Calculated properties

According to DFT-r2SCAN, K2BaS2 (P-3m1, No. 164) has a formation energy from the elements of -1.68 eV per atom.
At the an optimally tuned hybrid with spin-orbit coupling level, Sr2PbS3 (P-3m1, No. 164) shows a computed VBM–CBM gap of 2.97 eV.
At the r2SCAN+U level, NiMn2ReO6 (R3, No. 146) shows a formation energy from the elements of -1.76 eV per atom.
According to DFT-r2SCAN, Rh8Zn (I4/mmm, No. 139) has a crystallographic density Dx of 11.88 g cm⁻³, a signed distance to the hull of all other phases (positive above) of 57 meV per atom, an energy of cohesion of 5.02 eV per atom and a total DOS at the Fermi energy of 1.21 per eV per atom.
At the r2SCAN+rVV10 level, Rb2PdSb2 (Cmcm, No. 63) shows an atomic volume of 34.7 Å³ per atom.
According to DFT-r2SCAN, FeGeP (Pmn21, No. 31) has a crystallographic density Dx of 6.29 g cm⁻³, a signed distance to the hull of all other phases (positive above) of 261 meV per atom, an energy of cohesion of 4.02 eV per atom and a total DOS at the Fermi energy of 0.34 per eV per atom.
At the HSEsol level, K2NaCu3P2 (R3m, No. 160) shows a formation energy from the elements of -0.39 eV per atom.
At the DFT-PBE level, U2W3Si4 (P21/c) shows a maximum on-site magnetic moment of 1.52 Bohr magnetons, a saturation magnetization of 0.28 T, an unsigned degree of spin polarisation at EF of 33 % and a ferromagnetic stabilization energy relative to the lowest competing magnetic order of 4 meV per magnetic atom.
According to DFT-r2SCAN, K7Gd4Cu4Mo8O40 (P1, No. 1) has a crystallographic density Dx of 4.39 g cm⁻³, a signed distance to the hull of all other phases (positive above) of 49 meV per atom, an energy of cohesion of 5.33 eV per atom and a total DOS at the Fermi energy of 0.12 per eV per atom.
At the DFT-PBE level, Ca2GaTaO6 (P21/c) shows a formation energy from the elements of -2.75 eV per atom.
At the r2SCAN+rVV10 level, Al3AsO6 (R-3, No. 148) shows an incompressibility of 80 GPa.
At the DFT-r2SCAN level, LaWMo3N5 (P4mm, No. 99) shows a formation energy from the elements of -0.82 eV per atom.
At the DFT-r2SCAN level, MgPd2Si2 (I4/mmm) shows a magnetic moment of 0.00 μB/atom.
According to DFT-r2SCAN, Ba2Cd(BO3)2 (C2/m, No. 12) has a modulus of elasticity in shear of 36 GPa and a Young's modulus of 95 GPa.
According to DFT-r2SCAN, Ni2Cu3Zn2 (R-3m, No. 166) has a modulus of elasticity in shear of 44 GPa and a Young's modulus of 121 GPa.
According to r2SCAN+U, NaCo2TeO6 (Fdd2, No. 43) (remark: the magnetic order is undecided) has a magnetic moment of 0.30 μB/atom.